{"formula": "OH* dissociation to H* + O* on Si-terminated tetragonal WSi2(112) at a preadsorbed O density of 14.5 nm⁻²", "case": "A = 1.24 nm²", "xc": "harmonic transition-state theory on RPBE//rev-vdW-DF2", "remark": "the surface itself rearranges; the layer rearranges into a lower form than its reference; the layer rearranges into a higher form than its reference, and a lower one may exist; the layer has a lower arrangement that the search missed; may include a further rebuilding of the surface", "log10 of the backward rate constant in site⁻¹ s⁻¹ at 300 °C and unit coverages": -5.0}